| crystal | case | functional | remark | E_ads (negative for stable adsorption) [eV] |
|---|---|---|---|---|
| F2 adsorbed on hydroxylated monoclinic HfO2(-111), with 2.3 terminal OH, 2.3 bridging OH and 2.3 H2O per nm² | coverage 0.76 per nm², intact | r2SCAN+rVV10 | not checked against measurements; at best metastable, as a reacted form is lower in r2SCAN+rVV10 | -0.35 |